an O vacancy near the interface of amorphous SiO2 on amorphous InGaZnO4, 6.4 Å into the amorphous InGaZnO4 from interface 1, at a site bonded to 1 Ga + 1 In + 1 Zn by DFT-HSE06 (remark: one site in one model; shallow levels aren't counted; a nearby site is lower; a lower state of another sort isn't counted; a lower structure may be missing) -> most stable charge state over the full E_F range of the a-InGaZnO4 bandgap 2 e